Calculated properties

- Co-Hf-Al compound Co4HfAl3 (Im-3m): r²SCAN total magnetic moment per atom 0.1 μB/atom